DFT results

[r2SCAN] Mg6SiGe3 (Cm): cell volume per atom = 19.5 Å³/atom
[r2SCAN] Y2SrF8 (P4/mmm): cell volume per atom = 15.4 Å³/atom
[PBEsol] SrBa3Ge2O6 (P-3m1), ε_biax = -2% in the (10-10) plane: cell volume per atom = 18.0 Å³/atom
[PBEsol] Sn2Ba4SO7 (C2/m): cell volume per atom = 18.0 Å³/atom
[PBEsol] Cd6ZnBa (P4/mmm), ε_biax = +2% in the (110) plane: cell volume per atom = 25.1 Å³/atom
[HSE06] TaCd2N3 (C2/m), uniaxially strained by +2.4% along [100]: cell volume per atom = 12.6 Å³/atom
[HISS] CdSeO4 (Cmcm): cell volume per atom = 14.4 Å³/atom
[PBEsol+D3] Au3Rb2CsSb2 (R-3m): cell volume per atom = 30.6 Å³/atom